DFT results

ωB97M-V without VV10//ωB97X-D3(BJ) run on gaseous NMe, name: methylnitrogen (remark: not checked against measurements) finished: static isotropic electronic polarizability α_iso = 3.32 Å³
PBEsol run on cluster of 6 Ru atoms on Rh(111), lowest heaped or upright form (remark: its magnetic state differs between methods) finished: shortest intracluster Ru–Ru distance = 2.34 angstrom, d_min to surface Rh = 2.44 angstrom, cluster net charge from Bader analysis = 0.60 e, net spin magnetisation of the cluster by Hirshfeld partitioning = 0.0 μB, adhesion energy relative to the free cluster frozen in its supported geometry (positive = bound) = 15.34 eV
HSE06 + one-dimensional multiphonon theory run on diamond-cubic Ge in Fd-3m, Sn on Ge's site next to interstitial H, net spin 1 μB at charge 0 and 0 μB at charge -1 (remark: one charge is never the lowest (negative U); other routes probably dominate; such values missed their lab check badly, and real capture can be far faster) finished: electron capture cross-section σn at 300 K via direct multiphonon emission, defect charge q = 0 before capture = 1.5e-21 cm², electron capture cross-section σn at 450 K via direct multiphonon emission, defect charge q = 0 before capture = 9e-20 cm², direct multiphonon electron capture coefficient at 300 K for the defect in charge state 0 = 3.9e-14 cm³/s, local Arrhenius activation energy of the electron-capture cross-section σn at about 300 K, trap charge 0 before capture = 0.29 eV
HSE06-D3(BJ)//r2SCAN+rVV10 run on amorphous WO3 with 4.1 OH per nm² (a model of tungsten's native oxide), reaction O-H* + Ru(EtCp)2 → O-Ru(EtCp)* + EtCpH (Ru(EtCp)2 = bis(ethylcyclopentadienyl)ruthenium) at a full inhibitor layer of (dimethylamino)trimethylsilane (bound by SiMe3(NMe2) + H* → SiC3H9* + C2H7N; 2.7 per nm²), 1.46 nm² cell (remark: not checked against measurements; a higher saddle may lie on the way; an unconfirmed saddle; one patch of a glass that a learned potential made) finished: ΔE‡ relative to the separated reactants = 3.20 eV, ΔE‡ (from the adsorbed state) = 3.94 eV, ΔETS, inhibited minus uninhibited surface, each at its best site = 3.33 eV
HSE06 run on InGaZnO₄ in P2/m, monoclinic, complex formed by interstitial fluorine and a fluorine-on-oxygen substitution, Ga and Zn ordered in rows, charge +1, spin 1/2, on the O site with 2 Ga and 2 Zn at a mean 1.99 Å, about C1 symmetry, nucleus: F with 1 Ga at 1.91 Å and 2 Zn at 1.95 to 2.07 Å, part of the defect, 2.33 Å from the atom with the most spin (remark: in a test radical the isotropic part was over 25% off the all-electron value) finished: smallest-magnitude principal value of the ¹⁹F hyperfine tensor = -12.6 MHz, principal fluorine-19 hyperfine coupling of intermediate magnitude = -13.5 MHz, ¹⁹F hyperfine A-tensor eigenvalue with the largest absolute value = 101 MHz, core-polarisation correction to a_iso(¹⁹F) = -24.5 MHz
vdW-DF2 run on SiMe3Cl adsorbed on bare Cu(100), coverage 0.99 per nm², intact (remark: the same calculation in r2SCAN+rVV10 missed its lab check) finished: adsorption energy (negative if bound) = -0.41 eV
HSE06 run on hexagonal CdSe, yttrium-on-cadmium substitution, with the pure elements as reservoirs (remark: a hybrid suits this metal reservoir poorly; not checked against measurements) finished: E_form (EF at midgap) = -2.97 eV, ground-state defect charge for EF − EV = Eg/2 = 1 e, defect formation energy at the valence band maximum (q = +1) = -3.76 eV
HSE06 run on ordered Sc₀.₁₂₅Al₀.₈₇₅N in Cm, monoclinic, arsenic-on-nitrogen substitution, an ordered alloy, on the 2a site with 4 Al neighbours at a mean 1.94 Å (remark: an unsure finite-size correction; the carriers may be the host's own; a charge may not be stable; the host's gap may be too narrow) finished: trap level Et − Ev (6+/2+) = 0.59 eV, trap depth Ec − Et (6+/2+) = 4.79 eV
scalar-relativistic PBE0 run on Sr–Ag pair (neutral atoms, isolated), lowest electronic state found, relative to the separate atoms (remark: not checked against measurements) finished: pair potential V(r) at r = 0.7 Å = 891.1 eV, pair potential V(r) at r = 0.8 Å = 540.0 eV, pair potential V(r) at r = 0.9 Å = 326.3 eV, pair potential V(r) at r = 1 Å = 201.3 eV, pair potential V(r) at r = 1.1 Å = 127.6 eV, pair potential V(r) at r = 1.2 Å = 82.61 eV
rev-vdW-DF2//r2SCAN+rVV10 run on β-Si₃N₄(0001) (6.0 NH₂ nm⁻², 6.0 NH nm⁻²) covered with 2.7 nm⁻² of adsorbed HCl, removal of one surface atom as NH3(g), 1.50 nm² cell (remark: not checked against measurements; an upper bound) finished: E_rem, lowest value among the sites found, any ligands sourced from the surface = 1.08 eV
LDA run on HfO₂ in the polar orthorhombic Pca2_1 phase, clamped to the polar phase's (101) plane at +2% biaxial strain, in its own lowest orientation (remark: not checked against measurements) finished: calculated band gap = 4.3 eV
HISS run on V_O–H complex near the a-Al₂O₃/a-InGa₃Zn₂O₈ interface, 0.7 Å into the amorphous Al2O3 from interface 1 (remark: one site in one model; shallow levels aren't counted; the passivant doesn't stay bonded at the defect; includes a wider rearrangement of the stack) finished: charge state stable throughout the band gap of amorphous InGa₃Zn₂O₈ = 3 e
a mean-field microkinetic model on r2SCAN+rVV10//rev-vdW-DF2 (worse than guessing on published processes) run on Pt(CH₃)₂(CO)₂/SiH₄/H₂ thermal ALD process for PtSi on Si-terminated PtSi(011) (b < a < c), doses: 10 Pa for 2 s then 100 Pa for 10 s then 100 Pa for 10 s, with 5 s purges (remark: this model missed its lab check; growth from the precursor alone may be false; the model has no sink for the precursor's carbon, so any that stays limits growth; saturation is unsure, as dense layers rebuild the surface; no growth of PtSi, with solid SiC favoured; that may be false, as this functional puts deposition too far uphill) finished: net Pt growth per cycle at 200 °C = 0.00 atoms/nm², net Si growth per cycle at 200 °C = 0.00 atoms/nm²
r²SCAN run on oxygen vacancy (V_O) in amorphous indium gallium oxide with In:Ga = 3:1 (remark: a learned potential made the glass; not checked against measurements; the RPA puts such levels lower in energy; leaves out sites that trap nothing; some of its traps are shallow in r2SCAN, and may ionise in a larger cell) finished: site-to-site standard deviation of the +2/0 thermodynamic transition level = 0.30 eV, site-to-site standard deviation of the +2/0 thermodynamic transition level, allowing any energy-lowering hop in each charge state = 0.32 eV, std. dev. over sites of the (+2/0) charge-state transition level, both charges at a fixed site = 0.27 eV
rev-vdW-DF2 on r2SCAN+rVV10 geometries run on glassy phosphosilicate network of composition Si₃₂P₄O₇₄ with 0.125 P atoms per Si, reaction P-O + NH3 → P-NH2 + H-O of one molecule with one P-O bond, at one 1.58 Å bond picked for a low product, with the attacked P bonded to 4 O, and the leaving O to 1 P and 1 Si at an angle of 147° to the bond (remark: not checked against measurements; the glass is a bond-switching model; other bonds change too) finished: pre-reactive complex energy relative to the separated reactants (free molecule and empty glass) = -0.42 eV
rev-vdW-DF2 run on HI–NiSi(010) adsorption system (nickel/silicon surface termination, Miller indices in the b < a < c setting) finished: nearest-neighbour I_ads–Ni_surf distance = 2.71 angstrom, intramolecular I–H bond length of the adsorbed species = 1.66 angstrom
HSE06 (relaxed in HSE06) run on substitutional fluorine impurity (F_O) in an amorphous oxide of In and Zn in the atomic ratio 2:1, at an O site originally bonded to Zn at 1.87 Å, In at 2.04 Å, Zn at 2.05 Å, Fermi level at the conduction band minimum, against ½F2 and ½O2 (remark: a learned potential made the glass; not checked against measurements; one site in one model) finished: defect formation energy E^f[X^q] for q = +1 = -1.53 eV
transition-state theory on r2SCAN+rVV10 run on Cu₂O(100) slab with 5.6 bridge-bonded OH per nm² (native Cu oxide model), reaction HfCl4 → HfCl3* + Cl* at a full inhibitor layer of (dimethylamino)trimethylsilane (bound by SiMe3(NMe2) + H* → SiC3H9* + C2H7N; 2.8 per nm²), less one molecule per cell,, 1.43 nm² cell, gas at 10 Pa (remark: not checked against measurements; from a constrained structure, not a true saddle; the product can fall back, so it assumes a further step that takes 1 s; with estimated vibrations) finished: log10 of the net turnover frequency in s⁻¹ at 150 °C, neglecting competing reactions = 3.0, log10 of the net turnover frequency in s⁻¹ at 250 °C, neglecting competing reactions = 2.8, log10 of the net turnover frequency in s⁻¹ at 350 °C, neglecting competing reactions = 2.3
LAK on r2SCAN geometries run on a-In–Ga–Zn–O with cation ratio In:Ga:Zn = 1:3:6, O atom (bonded to 2 Ga and 1 Zn; 2.74 Å from the defect) at an O vacancy (charge 0; the missing O was bonded to 1 Ga and 3 Zn; nearest metals Ga at 1.6 Å, Zn at 1.6 Å, Zn at 1.9 Å, Zn at 2.5 Å and Zn at 3.3 Å) (remark: such values missed their lab check; a learned potential made the glass; the sign means little, as η is near 1) finished: ¹⁷O quadrupole coupling constant (C_Q) = 4.34 MHz
LAK on r2SCAN geometries run on heavily doped Ge (Fd-3m) with In substituting for 0.781% of the host atoms (3.4×10²⁰ cm⁻³), periodic array of neutral dopants, at the undoped r2SCAN lattice, no spin-orbit coupling, conduction band edge taken at L (remark: not checked against measurements) finished: zone-folding-corrected Fermi velocity ratio vF(doped)/vF(undoped band) = 0.97, unfolded spectral weight at the Fermi level = 88 %, In character of the band at the Fermi surface = 3.6 %, contribution of the replaced host atom to the band at the Fermi surface before doping = 0.8 %
r2SCAN+rVV10//rev-vdW-DF2 run on surface reaction SiHN(C(CH₃)(NCH₃))(CH₃)(ads) → Me-amd(ads) + SiH(ads) on RhSi(011) (MnP structure, Si termination, b < a < c), Me-amd: N,N'-dimethylacetamidinate (remark: not checked against measurements) finished: ΔE of reaction with adsorbates at infinite separation = 0.42 eV
HSE06 run on ordered In₀.₇₅Al₀.₂₅As in P-43m, cubic, interstitial cobalt, an ordered alloy (remark: a lower state may be missing; a further charge may be stable; this method missed its lab check) finished: lowest thermodynamically stable charge state = 0.00 e
r2SCAN ΔSCF on HSE06 geometries run on Si3N4 on the polar faces of Al0.25Ga0.75N, N atom (bonded to 1 H at 1.02 Å, 2 Si at 1.82 Å and 1 Ga at 2.01 Å; bonded to the added H; 1.2 Å into the amorphous Si3N4 from the interface at the metal face (0001) of Al0.25Ga0.75N) at interstitial H (charge +1; 1.5 Å into the amorphous Si3N4 from the interface at the metal face (0001) of Al0.25Ga0.75N) in a stack (remark: atoms' shifts narrowly missed their lab check; one small model of the interface) finished: N 1s core-level shift relative to the same atom in the defect-free structure = 2.79 eV
HISS run on an N dangling bond (backed by two Si) near the interface of nitrided SiO2 on Si(001), 1.9 Å into the amorphous SiO2 from interface 2, total charge 0, reaction: N-H → bare N + H in a nearby bond (remark: one path at one site in one model; not checked against measurements) finished: activation energy of the forward reaction = 4.16 eV, back-reaction barrier, Eb,rev = 1.08 eV, reaction energy = 3.08 eV
ωB97M-V//ωB97X-D3(BJ) run on gas-phase ligand-exchange reaction GaF₃ + AlH(CH₃)₂ → GaHF₂ + Al(CH₃)₂F (remark: not checked against measurements) finished: enthalpy of reaction at 298 K = -145.8 kJ/mol, ΔGr at 1 bar and 100 °C = -149.0 kJ/mol, ΔGr at 1 bar and 200 °C = -149.8 kJ/mol, ΔGr at 1 bar and 300 °C = -150.7 kJ/mol, ΔGr at 1 bar and 400 °C = -151.5 kJ/mol
HISS run on monoclinic Ga₂O₃, mercury-on-gallium substitution, on the Ga site with 6 O neighbours at a mean 2.00 Å, net spin 1 μB at charge 0 and 0 μB at charge -1 (remark: such values missed their lab check) finished: full width at half maximum of the emission band at 0 K for electron capture at charge 0 = 0.53 eV
CCSD(T)//ωB97X-D3(BJ) run on gaseous FeI, name: iron monoiodide (remark: not checked against measurements; a ground state's spin is unsure; probably a little low, as the bonds to iodine come out too short) finished: vertical EA = 1.71 eV
r2SCAN-D4/SMD//B3LYP-D4 with 12 explicit outer waters run on aqueous protolytic equilibrium [Ni(C₃H₄N₂)(H₂O)₅]²⁺ ⇄ [Ni(C₃H₄N₂)(OH)(H₂O)₄]⁺ + H⁺, ligand, in any protonation state: imidazole (remark: the same calculation in ωB97M-V/SMD missed its lab check; the method's mean absolute error on like measurements is 2.6 log units) finished: pKa value at 25 °C = 4.5
CCSD(T)//PBE0-D3(BJ) run on gas-phase reaction In(NMe2) → InH + MeN=CH2 (remark: not checked against measurements; the saddle lies below the separated products) finished: Δ‡H at 298 K (one step) = 133.8 kJ/mol
CCSD(T)//ωB97X-D3(BJ) run on the gas-phase dissociative ionization e⁻ + CF3OCF=CF2 → CF3OCCF2⁺ + F + 2 e⁻, parent molecule: perfluoro(methyl vinyl ether) finished: thermochemical threshold at 0 K = 14.21 eV
TASK on r2SCAN geometries run on ZnO (P63mc) with Sn on 6.25% of the Zn sites (2.6×10²¹ cm⁻³), periodic array of neutral dopants, at the undoped r2SCAN lattice, no spin-orbit coupling (remark: not checked against measurements; one dopant per cell can't show mixed charge states) finished: ratio of free-carrier concentration in the host bands to dopant concentration = 0.00
B2GP-PLYP-D3(BJ)//ωB97X-D3(BJ) run on gas-phase dissociative electron attachment e⁻ + Cu(dmap) → Cu⁻ + dmap, dmap: 1-dimethylamino-2-propoxo (remark: not checked against measurements) finished: thermochemical threshold at 0 K = 2.20 eV